DFT results

With DFT-r2SCAN, we obtain for MoNi in P2_1/m, #11 (no spin) a shear modulus of 89.4 GPa and an elastic modulus of 240 GPa.
Calculations on ordered Cs0.5K0.5HgF3 in P4/mmm, #123 with DFT-r2SCAN yield a shear modulus of 13 GPa and an elastic modulus of 36 GPa.
Calculations on VCrB4 in P6/mmm with DFT-r2SCAN yield a shear modulus of 213.6 GPa and an elastic modulus of 501 GPa.
With DFT-r2SCAN, we obtain for CeNi4B in P6/mmm, #191 a shear modulus of 77 GPa and an elastic modulus of 200 GPa.
Calculations on SrCrHO2 in P4/mmm, #123 with DFT-r2SCAN yield a shear modulus of 104 GPa and an elastic modulus of 251 GPa.
Calculations on Ce2Co3Ga in R-3m, #166 with DFT-PBE yield a shear modulus of 25.4 GPa and an elastic modulus of 71 GPa.
Calculations on ordered BeI1.5Br0.5 in C2, #5 with r²SCAN+rVV10 yield a shear modulus of 12 GPa and an elastic modulus of 29 GPa.
With DFT-PBE, we obtain for Tm2Pd3PtSn2 in R3m, #160 a shear modulus of 22 GPa and an elastic modulus of 62 GPa.
Calculations on EuGaGe in P6_3/mmc, #194 with DFT-r2SCAN yield a shear modulus of 43.3 GPa and an elastic modulus of 103 GPa.
Calculations on Na2SO4 (sodium sulfate) in I-42m, #121 with DFT-PBE yield a shear modulus of 9.9 GPa and an elastic modulus of 27 GPa. Experiment gives Na2SO4 (thenardite, Fddd) a shear modulus of 22.3 GPa (single crystal, 298 K, isotropic average).
With DFT-r2SCAN, we obtain for RhPtZn2 in Fm-3m, #225 a shear modulus of 79 GPa and an elastic modulus of 210 GPa.
With DFT-r2SCAN, we obtain for Lu2MgGa2 in P4/mbm a shear modulus of 47.4 GPa and an elastic modulus of 117 GPa.
With DFT-r2SCAN, we obtain for VCrP in P-62m a shear modulus of 121 GPa and an elastic modulus of 303 GPa.
Calculations on ilmenite lithium niobate with DFT-r2SCAN yield a shear modulus of 40.7 GPa and an elastic modulus of 106 GPa. In the lab, LiNbO3 (R3c) shows a Young's modulus of 170 GPa. In the lab, LiNbO3 (trigonal, R3c) shows a shear modulus of 66.2 GPa (single crystal, 293 K, Hill average of single-crystal constants, adiabatic, resonance).
With DFT-r2SCAN, we obtain for MgAg3Al2 in Immm, #71 a shear modulus of 32 GPa and an elastic modulus of 87 GPa.
With DFT-r2SCAN, we obtain for CoB in Cmcm a shear modulus of 164 GPa and an elastic modulus of 420 GPa.